Q: What does DD-PBE0 on HSE06 geometries give for a pair made of a substitutional Lu impurity at the Hf site and Li at an interstitial site in monoclinic HfO2 (charge +1, spin 1/2, about C1 symmetry, nucleus: O with 2 Hf at 2.14 to 2.16 Å and 1 Lu at 2.31 Å, with the most spin)?
A: The Fermi contact hyperfine coupling a_iso of ¹⁷O is -41.3 MHz, the axial component of the ¹⁷O hyperfine tensor, (A∥ − A_iso)/2 is -115 MHz, the ¹⁷O quadrupole coupling constant is -13.7 MHz and the net unpaired spin inside the atomic Voronoi polyhedron is 0.762 electrons.